DFT results

r2SCAN predicts that Sr₂HfRuO₆ (#123) has a magnetic moment of 0.20 μB/atom.

MS2 predicts that LaVO₃ (#221) has a magnetic moment of 0.40 μB/atom.